[r2SCAN ΔSCF] amorphous In-Ga-Zn-O (In:Ga:Zn = 3:2:1), Ga atom (neighbours O at 1.81, 1.82, 1.84 and 1.91 Å; nearest metal In at 2.98 Å), sample 8, generated by quenching, no defect introduced (remark: not checked against measurements; a learned potential made the glass): core-level Ga 2p binding-energy shift (relative to its element's mean in the defect-free film) = 0.00 eV
[LAK ΔSCF on r2SCAN geometries] amorphous In-Ga oxide (In:Ga = 1:1), Ga atom (with a share of the trapped electrons; neighbours O at 1.87, 1.97 and 2.04 Å; nearest metal Ga at 2.54 Å; 3.99 Å from the defect) at an O vacancy holding one H (charge -1; as H on metal; the missing O was bonded to 2 In and 2 Ga; nearest metals Ga at 1.9 Å, In at 2.1 Å, In at 2.2 Å, Ga at 2.3 Å and Ga at 3.6 Å) (remark: not checked against measurements; a learned potential made the glass; metals trap two of the electrons, and in HSE06 such forms are almost never as stable as charge +1; without the cell's charged background, about 0.2 eV higher per unit of positive charge): core-level Ga 2p binding-energy shift (relative to its element's mean in the defect-free film) = -0.52 eV
[r2SCAN ΔSCF on HSE06 geometries] amorphous HfO2 on amorphous In3GaZn2O8, Ga atom (bonded to 4 O at 1.79 to 1.94 Å; 2.4 Å from the defect's centre; 1.1 Å into the amorphous In3GaZn2O8 from the interface) at an O vacancy (charge +2; 0.5 Å into the amorphous In3GaZn2O8 from the interface) in a stack (remark: atoms' shifts narrowly missed their lab check; one small model of the interface; includes a wider rearrangement of the stack): core-level Ga 2p binding-energy shift (relative to the mean line inside the amorphous In3GaZn2O8 without the defect) = 0.49 eV
[HSE06 ΔSCF on r2SCAN geometries] amorphous ternary oxide containing gallium and zinc in a mole ratio of 5 to 1, Ga atom (neighbours O at 1.89, 1.90, 1.97 and 2.01 Å; H at 1.62 Å; nearest metal Ga at 2.97 Å; 1.62 Å from the defect) at an O vacancy holding two H (charge 0; as two H on metals; the missing O was bonded to 3 Ga; nearest metals Ga at 1.7 Å, Ga at 1.9 Å, Ga at 2.0 Å, Ga at 3.2 Å and Zn at 3.2 Å) (remark: not checked against measurements; a learned potential made the glass; includes a lasting rearrangement of the glass): core-level Ga 2p binding-energy shift (relative to its element's mean in the defect-free film) = -0.34 eV
[r2SCAN ΔSCF] amorphous In-Ga-Zn oxide (In:Ga:Zn = 10:1:1), Ga atom (neighbours O at 1.85, 1.85, 2.03 and 2.12 Å; H at 1.66 Å; nearest metal In at 3.04 Å; 1.66 Å from the defect) at an O vacancy holding two H (charge +2; as one H on metal and a hydroxyl; the missing O was bonded to 3 In and 1 Ga; nearest metals Ga at 1.8 Å, In at 2.2 Å, In at 2.5 Å, In at 2.8 Å and In at 3.6 Å) (remark: not checked against measurements; a learned potential made the glass; includes a lasting rearrangement of the glass; without the cell's charged background, about 0.2 eV higher per unit of positive charge): core-level Ga 2p binding-energy shift (relative to its element's mean in the defect-free film) = 0.10 eV
[HSE06 ΔSCF on r2SCAN geometries] rutile TiO2, defect pair of an oxygen vacancy defect and a gallium atom occupying a titanium lattice site, charge +1, atom: Ga with 5 O at 1.86 to 1.97 Å, part of the defect (remark: such values missed their lab check, which had only other elements): core-level Ga 2p binding-energy shift (relative to Ga on Ti's site at charge -1) = 0.32 eV
[HSE06 ΔSCF] Al2SiO5 on (0001) GaN, Ga atom (bonded to 4 N at 1.92 to 1.95 Å; 1.9 Å from the defect's centre; 1.7 Å into the GaN from the interface at the N face (000-1) of GaN) at an N dangling bond (backed by three Ga) (charge 0; spin moment 1 μB; 1.2 Å into the GaN from the interface at the N face (000-1) of GaN) in a stack (remark: atoms' shifts narrowly missed their lab check; one small model of the interface; the mean of any spin-split line): core-level Ga 2p binding-energy shift (relative to the same atom without the defect) = -0.06 eV
[PBEsol ΔSCF on r2SCAN geometries] tetragonal GeO2, defect pair of a silicon atom occupying a germanium lattice site and a gallium atom occupying a germanium lattice site, charge -1, atom: Ga with 6 O at 1.95 Å, part of the defect (remark: such values missed their lab check, which had only other elements): core-level Ga 2p binding-energy shift (relative to Ga on Ge's site at charge -1) = 0.07 eV
[HSE06 ΔSCF on r2SCAN geometries] amorphous Ga-Zn oxide (Ga:Zn = 1:1), Ga atom (neighbours O at 1.83, 1.87, 1.88 and 2.03 Å; nearest metal Zn at 2.89 Å; 2.4 Å from the defect) at interstitial H (charge +1; as a hydroxyl; nearest metals Ga at 2.4 Å, Ga at 2.4 Å, Zn at 2.5 Å, Zn at 2.6 Å and Zn at 2.9 Å) (remark: not checked against measurements; a learned potential made the glass; without the cell's charged background, about 0.2 eV higher per unit of positive charge): core-level Ga 2p binding-energy shift (relative to its element's mean in the defect-free film) = 0.66 eV
[HSE06 ΔSCF on r2SCAN geometries] amorphous In-Ga-Zn-O (In:Ga:Zn = 2:1:3), Ga atom (neighbours O at 1.86, 1.89, 1.89 and 1.93 Å; H at 1.82 Å; nearest metal Zn at 2.87 Å; 1.82 Å from the defect) at an O vacancy with two H 3.6 and 3.9 Å away (charge +2; as one H on metal and a hydroxyl; the missing O was bonded to 1 In and 3 Zn; the metals nearest to the vacant site are Zn at 1.7 Å, Zn at 2.2 Å, Zn at 2.2 Å, In at 2.5 Å and Zn at 3.0 Å) (remark: not checked against measurements; a learned potential made the glass; without the cell's charged background, about 0.2 eV higher per unit of positive charge): core-level Ga 2p binding-energy shift (relative to its element's mean in the defect-free film) = -0.05 eV
[HSE06 ΔSCF on r2SCAN geometries] amorphous In-Ga-Zn-O (In:Ga:Zn = 1:1:2), Ga atom (neighbours O at 1.91, 1.92, 1.96 and 1.98 Å; H at 1.66 Å; nearest metal Zn at 2.84 Å; 1.66 Å from the defect) at interstitial H (charge -1; as H on metal; nearest metals Ga at 1.7 Å, Zn at 1.8 Å, Zn at 2.3 Å, Ga at 2.4 Å and Ga at 3.5 Å) (remark: not checked against measurements; a learned potential made the glass; usually not the lowest form at this charge; without the cell's charged background, about 0.2 eV higher per unit of positive charge): core-level Ga 2p binding-energy shift (relative to its element's mean in the defect-free film) = -0.22 eV
[LAK ΔSCF on r2SCAN geometries] amorphous In-Ga-Zn oxide (In:Ga:Zn = 2:3:1), metal with a share of the trapped electrons at an O vacancy holding one H (charge -1; with two electrons trapped on metals) (remark: not checked against measurements; a learned potential made the glass; without the cell's charged background, about 0.2 eV higher per unit of positive charge; some sites may ionize in a larger cell; some sites aren't minima in HSE06; some sites include a lasting rearrangement of the glass; most sites are probably less stable than at charge +1): core-level Ga 2p binding-energy shift (relative to its element's mean in the defect-free film, mean over 24 sites where that is Ga) = -0.60 eV, core-level Ga 2p binding-energy shift (relative to its element's mean in the defect-free film, lowest of 24 sites where that is Ga) = -1.01 eV, core-level Ga 2p binding-energy shift (relative to its element's mean in the defect-free film, highest of 24 sites where that is Ga) = 0.02 eV, core-level In 3d binding-energy shift (relative to its element's mean in the defect-free film, mean over 26 sites where that is In) = -0.44 eV, core-level In 3d binding-energy shift (relative to its element's mean in the defect-free film, lowest of 26 sites where that is In) = -0.75 eV, core-level In 3d binding-energy shift (relative to its element's mean in the defect-free film, highest of 26 sites where that is In) = 0.22 eV
[HSE06 ΔSCF on r2SCAN geometries] amorphous In-Ga oxide (In:Ga = 1:5), Ga atom (with a share of the trapped electrons; neighbours O at 1.92, 1.95 and 1.96 Å; H at 2.03 Å; nearest metal Ga at 2.38 Å; 1.36 Å from the defect) at an O vacancy holding one H (charge -1; as H on metal; the missing O was bonded to 3 Ga; nearest metals Ga at 1.4 Å, Ga at 1.9 Å, Ga at 2.0 Å, Ga at 3.2 Å and Ga at 3.5 Å) (remark: not checked against measurements; a learned potential made the glass; metals trap two of the electrons, and in HSE06 such forms are almost never as stable as charge +1; without the cell's charged background, about 0.2 eV higher per unit of positive charge): core-level Ga 2p binding-energy shift (relative to its element's mean in the defect-free film) = -0.30 eV
[PBEsol ΔSCF on HSE06 geometries] amorphous Al2O3 on β-Ga2O3(-201), Ga atom (bonded to 3 O at 1.93 to 2.13 Å; 1.5 Å from the defect's centre; 3.8 Å into the β-Ga2O3 from the interface) at an O vacancy (charge 0; 3.1 Å into the β-Ga2O3 from the interface) in a stack (remark: atoms' shifts narrowly missed their lab check; one small model of the interface; the glass has partly ordered): core-level Ga 2p binding-energy shift (relative to the mean line inside the β-Ga2O3 without the defect) = -0.87 eV, initial-state part of the Ga 2p shift (relative to the mean line inside the β-Ga2O3 without the defect) = -0.01 eV, final-state (screening) part of the Ga 2p shift (relative to the mean line inside the β-Ga2O3 without the defect) = -0.86 eV
[PBEsol ΔSCF on r2SCAN geometries] wurtzite GaN (space group P63mc), Ca on Ga's site next to interstitial Ga, charge +2, atom: Ga with 4 N at 1.85 to 2.10 Å, 1 Ca at 2.51 Å and 3 Ga at 2.57 to 2.67 Å, part of the defect (remark: such values missed their lab check, which had only other elements): core-level Ga 2p binding-energy shift (relative to the perfect crystal) = 1.64 eV
[HSE06 ΔSCF on r2SCAN geometries] AlN, defect pair of a gallium atom occupying an aluminum lattice site and a beryllium atom occupying an aluminum lattice site, charge -1, atom: Ga with 4 N at 1.93 to 1.97 Å, part of the defect (remark: such values missed their lab check, which had only other elements): core-level Ga 2p binding-energy shift (relative to Ga on Al's site at charge 0) = -0.59 eV
[HSE06 ΔSCF on r2SCAN geometries] amorphous ternary oxide containing gallium and zinc in a mole ratio of 2 to 1, Ga atom (neighbours O at 1.84, 1.86 and 1.89 Å; H at 1.56 Å; nearest metal Ga at 2.78 Å; 1.56 Å from the defect) at an O vacancy holding one H (charge -1; as H on metal; the missing O was bonded to 3 Ga; nearest metals Ga at 1.2 Å, Ga at 1.8 Å, Ga at 2.8 Å, Ga at 2.9 Å and Zn at 3.5 Å) (remark: not checked against measurements; a learned potential made the glass; metals trap two of the electrons; without the cell's charged background, about 0.2 eV higher per unit of positive charge): core-level Ga 2p binding-energy shift (relative to its element's mean in the defect-free film) = -0.51 eV
[r2SCAN ΔSCF] amorphous In-Ga-Zn-O (In:Ga:Zn = 2:1:2), Ga atom (neighbours O at 1.81, 1.84 and 1.93 Å; H at 1.60 Å; nearest metal Ga at 3.05 Å; 1.6 Å from the defect) at an O vacancy holding two H (charge +2; as one H on metal and a hydroxyl; the missing O was bonded to 1 In, 1 Ga and 1 Zn; nearest metals Ga at 1.7 Å, In at 2.3 Å, Zn at 2.4 Å, In at 3.3 Å and Zn at 3.4 Å) (remark: not checked against measurements; a learned potential made the glass; without the cell's charged background, about 0.2 eV higher per unit of positive charge): core-level Ga 2p binding-energy shift (relative to its element's mean in the defect-free film) = 0.54 eV
[r2SCAN ΔSCF] monoclinic ZrO2 (space group P21/c), defect pair of a hafnium atom occupying a zirconium lattice site and a gallium atom occupying a zirconium lattice site, charge -1, atom: Ga with 6 O at 1.92 to 2.24 Å, part of the defect (remark: such values missed their lab check, which had only other elements): core-level Ga 2p binding-energy shift (relative to Ga on Zr's site at charge -1) = 0.01 eV, initial-state part of the Ga 2p shift (relative to Ga on Zr's site at charge -1) = 0.01 eV, final-state (screening) part of the Ga 2p shift (relative to Ga on Zr's site at charge -1) = 0.00 eV
[r2SCAN ΔSCF] amorphous Ga2O3, Ga atom (neighbours O at 1.84, 1.89, 1.94, 2.00 and 2.05 Å; nearest metal Ga at 3.04 Å; 2.52 Å from the defect) at interstitial H (charge +1; as a hydroxyl; nearest metals Ga at 2.4 Å, Ga at 2.5 Å, Ga at 3.0 Å, Ga at 3.1 Å and Ga at 3.2 Å) (remark: not checked against measurements; a learned potential made the glass; without the cell's charged background, about 0.2 eV higher per unit of positive charge): core-level Ga 2p binding-energy shift (relative to its element's mean in the defect-free film) = 0.40 eV
[LAK ΔSCF on r2SCAN geometries] amorphous In-Ga-Zn-O (In:Ga:Zn = 4:2:3), metal with a share of the trapped electrons at an O vacancy (charge 0) (remark: not checked against measurements; a learned potential made the glass; some sites may ionize in a larger cell): core-level Ga 2p binding-energy shift (relative to its element's mean in the defect-free film, mean over 11 sites where that is Ga) = -0.37 eV, core-level Ga 2p binding-energy shift (relative to its element's mean in the defect-free film, lowest of 11 sites where that is Ga) = -0.72 eV, core-level Ga 2p binding-energy shift (relative to its element's mean in the defect-free film, highest of 11 sites where that is Ga) = -0.07 eV, scatter (1σ) of the core-level Ga 2p binding-energy shift (over 11 sites where that is Ga) = 0.22 eV
[HSE06 ΔSCF on r2SCAN geometries] diamond-cubic Ge (space group Fd-3m), Ga on Ge's site next to Sb on Ge's site, at the measured lattice, charge 0, atom: Ga with 3 Ge at 2.41 Å and 1 Sb at 2.61 Å, part of the defect (remark: such values missed their lab check, which had only other elements; one k-point can split like atoms by about 0.3 eV): core-level Ga 2p binding-energy shift (relative to Ga on Ge's site at charge -1) = 0.45 eV
[HSE06 ΔSCF on r2SCAN geometries] amorphous In-Ga-Zn-O (In:Ga:Zn = 3:1:1), Ga atom (neighbours O at 1.80, 1.82, 1.84 and 1.85 Å; nearest metal In at 3.03 Å), sample 5, generated by quenching, no defect introduced (remark: not checked against measurements; a learned potential made the glass): core-level Ga 2p binding-energy shift (relative to its element's mean in the defect-free film) = -0.04 eV
[LAK ΔSCF on r2SCAN geometries] amorphous In-Ga-Zn-O (In:Ga:Zn = 1:3:2), Ga atom (with a share of the trapped electrons; neighbours O at 1.83, 1.86 and 1.94 Å; nearest metal Ga at 2.39 Å; 1.69 Å from the defect) at an O vacancy (charge 0; the missing O was bonded to 2 Ga and 1 Zn; nearest metals Ga at 1.7 Å, Ga at 1.7 Å, Zn at 2.8 Å, Ga at 3.2 Å and Ga at 3.3 Å) (remark: not checked against measurements; a learned potential made the glass): core-level Ga 2p binding-energy shift (relative to its element's mean in the defect-free film) = -0.32 eV
[HSE06 ΔSCF] Si3N4 on polar GaN surfaces, Ga atom (bonded to 3 N at 1.92 to 1.93 Å; 2.0 Å from the defect's centre; 5.9 Å into the GaN from the interface at the Ga face (0001) of GaN) at an N vacancy (charge +1; 6.0 Å into the GaN from the interface at the N face (000-1) of GaN) in a stack (remark: atoms' shifts narrowly missed their lab check; one small model of the interface): core-level Ga 2p binding-energy shift (relative to the same atom without the defect) = 0.64 eV
[r2SCAN ΔSCF on HSE06 geometries] amorphous Al2O3 on amorphous InGaZnO4, Ga atom (bonded to 4 O at 1.82 to 1.92 Å; 2.3 Å from the defect's centre; 1.2 Å into the amorphous InGaZnO4 from the interface) at an O vacancy with added H and F (charge +2; 0.6 Å into the amorphous InGaZnO4 from the interface) in a stack (remark: atoms' shifts narrowly missed their lab check; one small model of the interface; includes a wider rearrangement of the stack; an unsure alignment): core-level Ga 2p binding-energy shift (relative to the mean line inside the amorphous InGaZnO4 without the defect) = 0.81 eV
[HSE06 ΔSCF] Al2O3 on (0001) Al0.25Ga0.75N, Ga atom (bonded to 4 N at 1.92 to 1.97 Å; 3.7 Å from the defect's centre; 4.1 Å into the Al0.25Ga0.75N from the interface at the N face (000-1) of Al0.25Ga0.75N) at interstitial H (charge -1; 4.8 Å into the Al0.25Ga0.75N from the interface at the N face (000-1) of Al0.25Ga0.75N) in a stack (remark: atoms' shifts narrowly missed their lab check; one small model of the interface; the glass has partly ordered): core-level Ga 2p binding-energy shift (relative to the same atom without the defect) = -0.46 eV
[r2SCAN ΔSCF on HSE06 geometries] SiO2 on polar GaN surfaces, Ga atom (bonded to 2 N at 1.91 to 1.94 Å and 1 Ga at 2.47 Å; 2.5 Å from the defect's centre; 1.4 Å into the GaN from the interface at the Ga face (0001) of GaN) at an N vacancy with added F (charge 0; 0.2 Å into the GaN from the interface at the Ga face (0001) of GaN) in a stack (remark: atoms' shifts narrowly missed their lab check; one small model of the interface): core-level Ga 2p binding-energy shift (relative to the mean line inside the GaN without the defect) = 0.21 eV
[HSE06 ΔSCF on r2SCAN geometries] amorphous In-Ga-Zn-O (In:Ga:Zn = 4:1:1), Ga atom (neighbours O at 1.80, 1.83 and 1.90 Å; H at 1.69 Å; nearest metal Zn at 2.87 Å; 1.6 Å from the defect) at an O vacancy holding one H (charge +1; as H on metal; the missing O was bonded to 2 In, 1 Ga and 1 Zn; nearest metals Ga at 1.6 Å, Zn at 2.1 Å, In at 2.4 Å, In at 2.5 Å and Ga at 3.2 Å) (remark: not checked against measurements; a learned potential made the glass; without the cell's charged background, about 0.2 eV higher per unit of positive charge): core-level Ga 2p binding-energy shift (relative to its element's mean in the defect-free film) = 0.05 eV
[r2SCAN ΔSCF on HSE06 geometries] Al2O3 on gallium-terminated (001) GaAs, Ga atom (bonded to 1 O at 2.26 Å and 2 As at 2.58 to 2.65 Å; 0.0 Å from the defect's centre; 0.2 Å into the GaAs from the interface) at a Ga dangling bond (backed by two As and one O) (charge -1; 0.2 Å into the GaAs from the interface) in a stack (remark: atoms' shifts narrowly missed their lab check; one small model of the interface; includes a wider rearrangement of the stack): core-level Ga 2p binding-energy shift (relative to the mean line inside the GaAs without the defect) = -0.84 eV
[LAK ΔSCF on r2SCAN geometries] amorphous In-Ga-Zn-O (In:Ga:Zn = 5:1:3), Ga atom (neighbours O at 1.88, 1.93, 1.97, 2.00, 2.02 and 2.22 Å; nearest metal Ga at 2.96 Å), sample 6, generated by quenching, no defect introduced (remark: not checked against measurements; a learned potential made the glass): core-level Ga 2p binding-energy shift (relative to its element's mean in the defect-free film) = -0.17 eV
[LAK ΔSCF on r2SCAN geometries] amorphous In-Ga-Zn oxide (In:Ga:Zn = 1:4:1), Ga atom (neighbours O at 1.82, 1.84, 1.96, 2.07 and 2.26 Å; nearest metal Zn at 2.97 Å; 2.34 Å from the defect) at interstitial H (charge +1; as a hydroxyl; nearest metals Ga at 2.3 Å, Zn at 2.4 Å, Zn at 2.4 Å, Ga at 2.7 Å and Ga at 3.0 Å) (remark: not checked against measurements; a learned potential made the glass; without the cell's charged background, about 0.2 eV higher per unit of positive charge): core-level Ga 2p binding-energy shift (relative to its element's mean in the defect-free film) = 0.40 eV